DFT results

non-crystalline In–Ga–Zn oxide with [In]:[Ga]:[Zn] = 2:3:1, O atom (bonded to 2 In and 2 Ga; 2.64 Å from the defect) at an O vacancy holding two H (charge +2; as one H on metal and a hydroxyl; the missing O was bonded to 2 In and 2 Ga; nearest metals Ga at 1.9 Å, Ga at 2.4 Å, In at 2.5 Å, In at 3.0 Å and In at 3.4 Å) | r²SCAN (remark: such values missed their lab check; a learned potential made the glass) | C_Q(¹⁷O): -2.86 MHz | asymmetry η<sub>Q</sub> of the quadrupole coupling tensor: 0.45
CH<sub>3</sub>CH<sub>2</sub>OH(ads) → CH<sub>3</sub>CH<sub>2</sub>O(ads) + H(ads) on Ir(111) at a Cl precoverage of 7.8 nm⁻², supercell area of 1.03 nm² | harmonic transition-state theory on rev-vdW-DF2 (remark: this method missed its lab check on clean surfaces' barriers; the layer rearranges into a higher form than its reference, and a lower one may exist; the search may have missed a lower arrangement of the layer) | log10 of the forward rate constant in s⁻¹ at 200 °C: -0.3 | log10 of the forward rate constant in s⁻¹ at 300 °C: 2.0 | log10 of the forward rate constant in s⁻¹ at 400 °C: 3.6 | log10 k<sub>b</sub> (s⁻¹ per site, unit coverages) at 300 °C: 9.7 | log10 of the reactive sticking probability at 300 °C, assuming no blocking by the layer: -9.7
CH<sub>3</sub>C(C)O* dissociation to CH<sub>3</sub>CC* + O* on the Si-terminated (011) surface of MnP-type RhSi, axes ordered b < a < c, with a precoverage of 15.2 Si per nm², supercell area of 1.58 nm² | rev-vdW-DF2 (remark: this method missed its lab check on clean surfaces' barriers; the surface itself rearranges; the barrier may be too high, as the path starts above the reactants' lowest state) | forward barrier E<sub>a</sub>,fwd, referenced to the adsorbed reactant: 1.23 eV
bixbyite indium oxide (Ia-3), fluorine–carbon complex (F<sub>O</sub>–C<sub>O</sub>), charge state -1, C1 symmetry | RPBE at r²SCAN's lattice | average C–In bond length over 4 bonds to the defect C: 2.125 Å | average F–In bond length over 2 bonds to the defect F: 2.225 Å
(101) face of α-cristobalite (SiO<sub>2</sub>) bearing 4.9 single silanols (≡Si–OH) per square nanometre, reaction O-Zr(NEtMe)3* + H2S → O-Zr(NEtMe)2(SH)* + HNEtMe (co-reactant's ligand exchange; following O-H* + Zr(NEtMe)4 → O-Zr(NEtMe)3* + HNEtMe; the grafted Zr is bonded to one O and one OH of the surface), cell area 1.63 nm² | HSE06-D3(BJ)//r²SCAN+rVV10 (remark: r2SCAN+rVV10 missed its lab check on barriers) | activation barrier from an intermediate: 0.60 eV | energy of the activated complex with the isolated reactants taken as zero: -0.19 eV | barrier for the reverse step from an intermediate: 1.22 eV | overall kinetic barrier (largest E<sub>later</sub> − E<sub>earlier</sub> over all pairs of states, counting desorption): 1.12 eV
free-standing ZrO<sub>2</sub> slab (parent phase: polar orthorhombic Pca21, orientation: (011), cation layers: 8), polar c axis, bare surfaces | LDA on r²SCAN+rVV10 geometries (remark: not checked against measurements; it may have no barrier to the lower form; only metastable) | E<sub>vac</sub> at the face with positive polarisation charge referenced to E<sub>vac</sub> at the face with negative polarisation charge: -1.57 eV
zinc-blende GaP (F-43m), N on P's site next to a vacancy of Ga, charge -1, spin 1, about C3v symmetry, nucleus: Ga with 4 P at 2.36 to 2.39 Å, 2.36 Å from the atom with the most spin, mean of 6 alike | r²SCAN on HSE06 geometries | atomic spin population (Voronoi partitioning): 0.017 electrons
B replacing a host Si atom at the Σ5 (210)[001] symmetric tilt GB of diamond-cubic Si, most stable site, charge -1, one solute atom per 0.99 nm² | r²SCAN (remark: no finite-size charge correction) | smallest B-Si spacing around the B solute: 2.04 Å | Bader charge of the B solute: -1.67 e | boron solute atomic volume from Voronoi analysis: 14.3 Å³
bare monoclinic HfO2(001), surface Hf atom (bonded to 5 O, and to O of the adsorbate; 0.9 Å below the adsorbate-free surface's top heavy atom) beside intact adsorbed hexafluoroacetylacetone (enol), coverage 0.95 per nm² | r²SCAN ΔSCF on r²SCAN+rVV10 geometries (remark: its lab check passed, but had no case like this; the surface is metastable, as it has a lower form; its calibration, in a metal, may not carry over; at best metastable, as a reacted form is lower; a bond of the surface opens; less sure for a transition metal in a compound) | Hf 4f7/2 core-level binding energy (CLBE, from the surface's pre-adsorption vacuum level, aligned to one measured peak): 22.25 eV
aluminum nitride (AlN), titanium–carbon complex (Ti<sub>Al</sub>–C<sub>N</sub>), charge -1, spin 1/2, about Cs symmetry, nucleus: Al with 1 C at 1.89 Å and 3 N at 1.90 to 1.91 Å, 3.14 Å from the atom with the most spin, mean of 2 alike | r²SCAN on HSE06 geometries | ²⁷Al nuclear quadrupole coupling constant (NQCC): -7.44 MHz | atomic spin population (Voronoi partitioning): 0.003 electrons
bixbyite dysprosium oxide, cobalt replacing dysprosium, substitutional site 8a, coordination number 6 with O ligands, mean bond length at the site 2.28 Å | r²SCAN with HSE06 band edges (remark: such peaks were too low in GaN; this method missed its lab check on levels) | free-to-bound emission peak (radiative electron capture, initial q = 0): 2.17 eV
SiHF(ads) → SiF(ads) + H(ads) on NiSi(010) (Ni/Si termination, b < a < c) | RPBE//rev-vdW-DF2 | forward barrier E<sub>a</sub>,fwd, referenced to the adsorbed reactant: 0.33 eV